Computed values

| Crystal | Space group | System | Functional | Remark | Result |
|---|---|---|---|---|---|
| amorphous SiO2 surface model (OH coverage = 4.1 nm⁻²) | - | band of the antisymmetric C-H stretch of CH2 bonded to C and N (mixed with the symmetric C-H stretch of CH3 bonded to C; the higher in wavenumber of 2 such; one mode per cell) at the reacting site before the step (O)2Hf(NEtMe)2* + H2O → (O)2Hf(NEtMe)(OH)* + HNEtMe (earlier: Hf(NEtMe)4 binds at O-H and loses NEtMe as HNEtMe, then the grafted group loses NEtMe as HNEtMe to another O-H), cell area 1.5 nm² | rev-vdW-DF2 | such values missed their lab check in r2SCAN+rVV10; one small patch, and a learned potential made the glass | harmonic wavenumber 2948 cm-1 |
| wurtzite GaN | P63mc | In on Ga's site next to Li on Ga's site, charge -2, Cs symmetry, local vibrational mode: the highest of 9, mostly of atoms other than the defect's Li | RPBE at r2SCAN's lattice | may lie within the host's longitudinal optical band | harmonic wavenumber 749 cm-1 |
| hydroxylated (-111) surface of monoclinic HfO2 with 2.3 terminal OH/nm² and 2.3 bridging OH/nm² | - | band of the O-H stretch of hydrogen-bonded OH bonded to two Hf (the lower in wavenumber of 2 such; one mode per cell) at the reacting site after the step O-H* + Si(nPr)Cl3 → O-Si(nPr)Cl2* + HCl, cell area 1.3 nm² | r2SCAN+rVV10 | such values missed their lab check in r2SCAN+rVV10; the product may have lower forms | harmonic wavenumber 3266 cm-1; harmonic wavenumber with D in place of H 2381 cm-1 |
| Si(111), with one OH on each top Si atom | - | band of the bend of OH bonded to Si (5 modes per cell) at the reacting site before the step O-H* + MoO2Cl2 → O-MoO2Cl* + HCl, 1.2 nm² cell | rev-vdW-DF2 | an idealized termination | harmonic wavenumber (intensity-weighted mean) 914 cm-1 |
| β-Si3N4(0001) with 6.0 NH2/nm² and 6.0 NH/nm² | - | band of the wag of NH2 bonded to Hf and Si (mixed with the Si-N stretch of NH2 bonded to Hf and Si; the 4th highest in wavenumber of 4 such; one mode per cell) at the reacting site after the step N-H* + HfI4 → N-HfI3* + HI, cell area 1.5 nm² | r2SCAN+rVV10 | such values missed their lab check in r2SCAN+rVV10; the product may have lower forms; less sure, as it couples to atoms that were held | harmonic wavenumber 786 cm-1 |
| bare Mo(110) | - | band of the rock of CH3 bonded to N (the highest in wavenumber of 4 such; one mode per cell) at the reacting site before the step NMe2* → MeN=CH2* + H* (earlier: NMe2 is adsorbed alone), 1.1 nm² cell | r2SCAN+rVV10 | such values missed their lab check in r2SCAN+rVV10 | harmonic wavenumber 1195 cm-1; harmonic wavenumber with D in place of H 1061 cm-1 |
| 4H-SiC | - | Cl_{C}–P_{C} pair, 4H polytype, charge 0, Cs symmetry, local vibrational mode: the 3rd highest of 3, in a phonon gap | DFT (r2SCAN) | its lab check passed, but had no case like this | harmonic wavenumber 649 cm-1 |
| 2H-WSe2 | - | Cl_{Se}–H_{i} pair, 2H polytype, at the measured lattice, charge 0, Cs symmetry, local vibrational mode: the 2nd highest of 3, a bend or wag of H across its bonds to W and Cl | RPBE | - | harmonic wavenumber 727 cm-1 |
| amorphous InGaZnO4 surface model (OH coverage = 6.9 nm⁻²) | - | band of the umbrella of CH3 bonded to C (one mode per cell) at the reacting site after the step O-H* + ZnEt2 → O-ZnEt* + C2H6, cell area 1.2 nm² | DFT (PBEsol) | such values missed their lab check in r2SCAN+rVV10; one small patch, and a learned potential made the glass; the product may have lower forms | harmonic wavenumber 1337 cm-1 |
| amorphous Al2O3 surface model (OH coverage = 7.2 nm⁻²) | - | band of the O-H stretch of hydrogen-bonded OH bonded to two Al (the higher in wavenumber of 2 such; one mode per cell) at the reacting site before the step O-H* + HfCl4 → O-HfCl3* + HCl, cell area 1.1 nm² | rev-vdW-DF2 | such values missed their lab check in r2SCAN+rVV10; one small patch, and a learned potential made the glass; other bonds also changed, which the equation doesn't show | harmonic wavenumber 3392 cm-1 |
| hydroxylated monoclinic ZrO2(001), with 7.5 bridging OH per nm² | - | band of the antisymmetric Zr-O stretch of OH bonded to two Zr (2 modes per cell) at the reacting site after the step O-H* + MoO2Cl2 → O-MoO2Cl* + HCl, 1.1 nm² cell | DFT (PBEsol) | such values missed their lab check in r2SCAN+rVV10; the product may have lower forms; less sure, as it couples to atoms that were held | harmonic wavenumber (intensity-weighted mean) 508 cm-1 |
| clean Ru(0001) | - | band of the symmetric N-C stretch of CH3 bonded to N (one mode per cell) at the reacting site before the step NMe2* + H* → HNMe2 (earlier: HNMe2 dissociates at a bond to H), cell area 1.0 nm² | rev-vdW-DF2 | such values missed their lab check in r2SCAN+rVV10 | harmonic wavenumber 902 cm-1 |